When a neutral missing Se atom (V_Se) (site 1 of 4) in a sheet of BiSb₃Se₄Te₂ (20-atom supercell, elemental reference states) is calculated with rev-vdW-DF2 (remark: doubtful: it includes the strain energy of another functional's geometry), the ΔE_f is 1.33 eV.

When a neutral Pt antisite on the Li site (Pt_Li) in LiPtF₆ (R3̄, No. 148) (32-atom supercell, elemental reference states) is calculated with LAK (remark: doubtful: it includes the strain energy of another functional's geometry), the ΔE_f is 2.33 eV.

We ran r²SCAN on a neutral missing Al atom (V_Al) (site 2 of 2) in ScInAl₂O₆ (R3, No. 146) (40-atom supercell, elemental reference states) and found that its ΔE_f is 12.99 eV.

We ran PBE on the neutral Ge self-interstitial (Geᵢ) in phenacite-type Ge₃N₄ (28-atom cell, Ge-rich growth conditions) and found that its ΔE_f is 4.62 eV.

We ran LDA on a neutral missing Ge atom (V_Ge) (site 2 of 5) in ordered Sn₀.₁₂₅Ge₀.₆₂₅Si₀.₂₅ (P3m1, No. 156) (32-atom supercell, elemental reference states) (remark: doubtful: it includes the strain energy of another functional's geometry) and found that its ΔE_f is 2.61 eV.

When a neutral Mg vacancy (7-fold site) in Mg3Sb2 (P-3m1) (30-atom cell, Mg-rich) is calculated with AM05 (remark: doubtful: it includes the strain energy of another functional's geometry), the ΔE_f is 1.75 eV.

We ran r²SCAN on a neutral Ti antisite on the Pt site (Ti_Pt) in TiPtSi (Pnma, No. 62) (24-atom supercell, elemental reference states) and found that its ΔE_f is 1.44 eV.

When neutral O in an interstitial position (Oᵢ) in beta-Si₃N₄ (28-atom cell, Si-rich growth conditions) is calculated with PBEsol, the ΔE_f is 2.01 eV.